First-principles data

crystal	symmetry	system	observed	method	remark	result
SrIn2O4	P2_1/m, no. 11	-	-	DFT (LDA)	doubtful: it includes the strain energy of another functional's geometry	E_f -2.3 eV per atom
PbCO2Cl	C2/m, no. 12	+2% equibiaxial strain in (010), other strain components zero	-	DFT-r2SCAN	-	static dielectric constant κ 26
Sc6Ga2O	Fm-3m, no. 225	-	-	DFT-r2SCAN	-	volume 19 Å³ per atom
delafossite AgInO2	-	-3% uniaxial deformation along [11-20], cell otherwise fixed	-	DFT-HSE06	-	average distance from each atom to its closest neighbor 2.091 Å; shortest bond length from O to its first coordination sphere 2.070 Å; distance from O to its farthest first-shell neighbor 2.178 Å
K4HClBr2	P2/m, no. 10	ε_biax = +0.75% in the (001) plane	-	PBEsol+D3	-	energy difference ΔE with respect to the unstrained lattice -0.004 meV per atom; direction-averaged in-plane stress σ_ip (positive for tension) 0.166 GPa
ordered In0.25Ga0.75Sb0.25As0.75	Amm2, no. 38	under 0.5 GPa	-	M06	-	calculated minimum direct energy gap 1.120 eV
YZr2Rh3	P4/mmm	-	-	DFT (LDA)	-	E_f -0.8 eV per atom
K2InBiCl6	R3, no. 146	[11-20], [0001] shear strain component = +2.25%	-	PET-MAD-S 1.6 (machine-learned potential)	-	energy difference ΔE with respect to the unstrained lattice 0.473 meV per atom; shear stress 0.186 GPa
CuAg2Sn	I4/mmm, no. 139	-	-	optB88-vdW	without LO-TO splitting	ω_max(Γ) 138 cm⁻¹
Ba2SrZn2	P-3m1	-	-	DFT-PBEsol	without LO-TO splitting	ω_max(Γ) 119 cm⁻¹
ordered Zr2Se0.5S0.5	P-6m2, no. 187	-	-	revTPSS	doubtful: the average over energy may be far from the value at the Fermi level itself, and can even change the other way	density of states N(E) averaged over approximately E_F ± 0.2 eV 0.523 states/eV per atom
SrIrRh	Imma, no. 74	-	-	DFT-PBEsol	-	polycrystalline P-wave velocity 4.361 km/s; transverse elastic wave velocity in the polycrystal 2.175 km/s; Debye temperature from elastic constants 274.7 K
CoB	Pnma	-	-	WC	-	density of states N(E) averaged over approximately E_F ± 0.2 eV 0.209 states/eV per atom
Ba2AlNbO6	Fm-3m, no. 225	-	-	vdW-DF3-opt1	-	ν_H 0.245; polycrystalline P-wave velocity 6.971 km/s; transverse elastic wave velocity in the polycrystal 4.049 km/s; Debye temperature from elastic constants 574.3 K
Re3Sn	Pm-3n	-	-	PET-OMAD-S (machine-learned potential)	without LO-TO splitting	ω_max(Γ) 218 cm⁻¹
HfW2Si2C5	R3m	-	-	MN15-L	doubtful: the average over energy may be far from the value at the Fermi level itself, and can even change the other way	density of states N(E) averaged over approximately E_F ± 0.2 eV 0.322 states/eV per atom
CdBe3Te4	Pmm2, no. 25	-	-	DFT-r2SCAN	-	calculated minimum direct energy gap 2.122 eV
ordered MoGe0.25Si1.75	Pmm2, no. 25	-	-	DFT (LDA)	-	E_f -0.5 eV per atom
emplectite (CuBiS2)	-	-	band gap 1.65 eV (approximate value)	r2SCAN+D3(BJ)	-	calculated band gap E_g 0.7 eV
MgAg2Al2	C2/m, no. 12	ε_biax = +2.4% in the (001) plane	-	DFT-PBEsol	-	volume 17 Å³ per atom
ZnTe	F-43m, no. 216	[001], [110] shear strain component = +1.5%	-	DFT-PBEsol	-	minimum optical phonon frequency ω_min at the Γ point (imaginary modes negative) 184.4 cm⁻¹
Mn2Fe2PdCo	P2/m, no. 10	-	-	DFT-r2SCAN	without LO-TO splitting	ω_max(Γ) 284 cm⁻¹
ordered Mg0.5Hg0.5SiSb2	I-4, no. 82	-	-	DFT-HSE06	doubtful	effective mass of electrons 0.07 m_0
Sc3GaN	P6_3/mmc, no. 194	-	-	DFT-r2SCAN	-	volume 17 Å³ per atom